Computed values

| Formula | System | Method | Remark | Result |
|---|---|---|---|---|
| bare MgO(100) surface | ordered monolayer of the sulfonic acid C4H10O3S (R-SO3H → RSO3* + H*, R = butyl, H* on a surface anion), 4.55 molecules/nm², 2 per cell | r2SCAN+rVV10 on rev-vdW-DF2 geometries | this kind of calculation missed its lab check; such changes were mostly too negative | work function shift ΔΦ on coating (vacuum-level step, excluding band bending) 1.47 eV |
| N2H4 adsorbed on Mo(110) precovered with 5.3 I per nm² | 1.12 nm² cell | rev-vdW-DF2 | - | net QTAIM charge on the adsorbate 0.06 e; adsorption-induced work function shift Δφ -0.22 eV; highest harmonic vibrational frequency of the adsorbate 3340 cm^-1 |
| surface step SiH3CH3(ads) → CH3(ads) + SiH3(ads) on Ni/Si-terminated NiSi(111) with a preadsorbed CH2CHCH2 coverage of 1.7 nm⁻² | slab area 1.16 × 10⁻¹⁴ cm² per cell | rev-vdW-DF2 | not checked against measurements | energy of reaction with all species adsorbed separately -1.18 eV |
| bare Co(0001) surface | surface Co atom (bonded to 9 Co, and to Se of the adsorbate; 0.1 Å above the adsorbate-free surface's top heavy atom; one of 3 alike) beside reacted H2Se (split into Se (on Co) and 2 × H (on Co)), adsorbate coverage of 1.19 per nm² | RPBE ΔSCF on r2SCAN+rVV10 geometries | its lab check passed, but had no case like this; other products may be lower; about the mean of a spin-split line | ΔEB(Co 2p3/2) relative to the substrate line -0.12 eV |
| Cl diffusion along the coincidence interface of Ru(0001) with Si-terminated 3C-SiC(111) | surface cell ratio 4:3, misorientation 30°, ε1 = 1.4% and ε2 = 1.4% in SiC | GGA-PBEsol | the same calculation in r2SCAN missed its lab check; an idealized interface | activation energy Q for diffusion parallel to [2-1-10], incl. any defect formation 3.22 eV; activation energy Q for diffusion parallel to [01-10], incl. any defect formation 3.22 eV; activation energy difference relative to bulk diffusion, along the easiest direction -0.86 eV; lowest grain-boundary diffusion activation energy relative to bulk, including the segregation energy -2.55 eV |
| near-interfacial P atom occupying one Si site in a stack of SiO2 on the polar planes of 4H-SiC | 2.3 Å into the amorphous SiO2 from interface 2, the C face, (000-1), of 4H-SiC against SiO2, at a site bonded to 1 C + 3 O | HSE | one site in one model; one charge is only metastable; its depth differs with its charge; this method missed its lab check | (+1/0) charge transition level above the VBM of 4H-SiC 4.17 eV; thermodynamic charge-transition level ε(+1/0) below the conduction-band minimum of 4H-SiC -1.03 eV; (+1/0) charge transition level above the VBM of amorphous SiO2 6.43 eV; CTL (+1/0) depth below the a-SiO2 CBM 1.05 eV; (+1/-1) charge transition level above the VBM of 4H-SiC 3.20 eV; thermodynamic charge-transition level ε(+1/-1) below the conduction-band minimum of 4H-SiC -0.06 eV |
| α-Al2O3(0001) (hydroxylated, bridging OH: 15.3 nm⁻²) | band of the Mo-F stretch of F bonded to Mo (the higher in wavenumber of 2 such; one mode per cell) at the reacting site before the step O-H* + O-MoF5* → (O)2MoF4* + HF (earlier: MoF6 binds at O-H and loses F as HF), computational cell 1.4 nm² in area | rev-vdW-DF2 | - | average length of the stretching bonds 1.883 Å |
| cleavage of one O atom from adsorbed HCO to form CH* and O* on the Sc/Si termination of ScSi(010) (axes chosen so that c < a < b) | - | harmonic transition-state theory on optB88-vdW//rev-vdW-DF2 | the same calculation in rev-vdW-DF2 missed its lab check on barriers | log10 kf(200 °C) in s⁻¹ 6.5; log10 kf(300 °C) in s⁻¹ 7.7; log10 kf(400 °C) in s⁻¹ 8.6; base-10 logarithm of the per-site reverse rate constant in s⁻¹ at 300 °C and unit coverages -1.6 |